Calculated properties

According to r2SCAN+rVV10, Sr3Sb2O in Cmcm has a formation enthalpy of -1.72 eV atom⁻¹. According to r²SCAN, La6CoRh2Ir in R3 has a formation enthalpy of -0.49 eV atom⁻¹.